Calculated properties

crystal; symmetry; system; functional; remark; result
Ca4NPTe; Cmcm; -; PBEsol; doubtful; "average ε∞ 8.055; directionally averaged long-wavelength refractive index 2.838"
YRh2Al2; Fmmm; -; vdW-DF2; -; volume per atom 19 Å3/atom
trigonal HgO; P3_221, trigonal; +0.8% [0001] uniaxial strain; LDA; -; "strain-induced change in total energy 0.141 meV atom⁻¹; σ (uniaxial, tension positive) 0.364 GPa"
hexagonal Cu3Sn; P6_3/mmc, hexagonal; biaxially strained by +3% in the (11-20) plane; r2SCAN+rVV10; -; "DOS within ~0.2 eV of EF 0.273 states/eV per atom; strain-induced change in total energy 11.24 meV atom⁻¹; mean biaxial stress (tension positive) 4.600 GPa"
β-MoO3; P21/c; -; r2SCAN; -; maximum phonon frequency at Γ (simulation cell) 1024 1/cm
trigonal VPtTe4; P-3m1, trigonal; -; rSCAN; -; theoretical band gap 0.0 eV
orthorhombic VWB2; Amm2, orthorhombic; at p = 10 GPa; PET-OMat-S (machine-learned potential); -; volume per atom 9 Å3/atom
hexagonal Hf4ZnO2S; P-6m2, hexagonal; -; r2SCAN; -; formation energy from the elements -1.5 eV per atom
RbYS2; P63/mmc; -; LDA; without LO-TO splitting; maximum zone-center phonon frequency (no LO-TO splitting) 313 1/cm
tetragonal SrMnAs; P4/nmm, tetragonal; -; r2SCAN+D3(BJ); "not the ground state; doubtful: it relaxed to a cell whose proportions differ from the given one's by over 8%"; net spin moment 1.3 μB/atom
Lu2HfZrN2O4; C2; -; r2SCAN; -; average distance from the Lu site to its 5 nearest neighbors 2.272 Å
tetragonal Hf3Te2; I4/mmm, tetragonal; -; HSE06+D3(BJ); -; theoretical band gap 0.0 eV